When Zn2SnSeSCl4 (Pcca) is calculated with r2SCAN+rVV10, the magnetization M is 0.00 Bohr magnetons per atom.
We ran hybrid DFT (HSE06) on ordered Sn0.125Ge0.5Si0.375 (I-42m) and found that its magnetization M is 0.00 Bohr magnetons per atom.
When Ca3Mg5Zn10 (Cc) is calculated with DFT (r2SCAN), the magnetization M is 0.00 Bohr magnetons per atom.
We ran r2SCAN+U on MnCr2O4 (Fd-3m) and found that its magnetization M is 0.14 Bohr magnetons per atom. Experimentally, MnCr2O4 (Fd-3m) has a saturation moment per atom of 0.171 μB (spinel, net moment below Curie temperature, conical spiral structure).
We ran DFT (r2SCAN) on SmPd5Ag4 (Cmmm) (remark: 4f moments left out) and found that its magnetization M is 0.00 Bohr magnetons per atom.
We ran DFT (r2SCAN) on Ti2InC MAX phase and found that its magnetization M is 0.00 Bohr magnetons per atom.
We ran DFT (r2SCAN) on ordered Ge0.5Si0.5S2 (I-4) and found that its magnetization M is 0.00 Bohr magnetons per atom.
When silicon (Si) (Imma) is calculated with DFT (r2SCAN), the magnetization M is 0.00 Bohr magnetons per atom.
We ran DFT (r2SCAN) on Mn4Fe3 (P6/mmm) and found that its magnetization M is 1.03 Bohr magnetons per atom.
We ran r2SCAN+rVV10 on Dy6MgSc2HfS14 (Pm) (remark: 4f moments left out) and found that its magnetization M is 0.00 Bohr magnetons per atom.
We ran r2SCAN+rVV10 on calcium fluorobromide (CaBrF) (R-3m) and found that its magnetization M is 0.00 Bohr magnetons per atom.
We ran DFT (r2SCAN) on La2Co3Al9 (Cmcm) (remark: the magnetic order is undecided) and found that its magnetization M is 0.05 Bohr magnetons per atom.
When Nb2Se9 (P-1) is calculated with r2SCAN+rVV10, the magnetization M is 0.00 Bohr magnetons per atom.
When In4S5 (R-3m) is calculated with r2SCAN+rVV10, the magnetization M is 0.00 Bohr magnetons per atom.
We ran r2SCAN+rVV10 on WTeSe (P6_3mc) and found that its magnetization M is 0.00 Bohr magnetons per atom.
We ran DFT (PBEsol) on ScZrN2 (P4/mmm) and found that its magnetization M is 0.00 Bohr magnetons per atom.
We ran DFT (r2SCAN) on MoNCl (P21/m) and found that its magnetization M is 0.00 Bohr magnetons per atom.
When defect chalcopyrite zinc aluminum telluride is calculated with DFT (r2SCAN), the magnetization M is 0.00 Bohr magnetons per atom.
When Mn3Au4O8 (P4_12_12) is calculated with r2SCAN+U, the magnetization M is 0.60 Bohr magnetons per atom.
We ran DFT (r2SCAN) on Sr2AlRhO6 (P6_3mc) and found that its magnetization M is 0.20 Bohr magnetons per atom.
When Y3Se4 (C2/m) is calculated with r2SCAN+rVV10, the magnetization M is 0.00 Bohr magnetons per atom.
We ran DFT (PBEsol) on KHg2F6 (R32) and found that its magnetization M is 0.00 Bohr magnetons per atom.
When LuTi2B4C (R-3m) is calculated with DFT (r2SCAN), the magnetization M is 0.00 Bohr magnetons per atom.
When ordered CaHgZr0.5Ti1.5O6 (P2_1/c) is calculated with DFT (r2SCAN), the magnetization M is 0.00 Bohr magnetons per atom.
We ran DFT (r2SCAN) on Ru5Si3 (Pbam) and found that its magnetization M is 0.00 Bohr magnetons per atom.
We ran DFT (r2SCAN) on Zr2Rh6B (Fm-3m) and found that its magnetization M is 0.00 Bohr magnetons per atom.
We ran HSEsol on Re2GaAlSi2 (P4mm) and found that its magnetization M is 0.00 Bohr magnetons per atom.
When MoSi2N4 (P6_3/mmc) is calculated with hybrid DFT (HSE06), the magnetization M is 0.00 Bohr magnetons per atom.
When ZrMoSn (I4/mmm) is calculated with DFT (r2SCAN), the magnetization M is 0.00 Bohr magnetons per atom.
When Hf3TiTe2 (P4mm) is calculated with r2SCAN+D4, the magnetization M is 0.00 Bohr magnetons per atom.
We ran DFT (r2SCAN) on NaLaAl4Si4 (P-3m1) and found that its magnetization M is 0.00 Bohr magnetons per atom.
When Ge3O3N2 (Cmc21) is calculated with DFT (r2SCAN), the magnetization M is 0.00 Bohr magnetons per atom.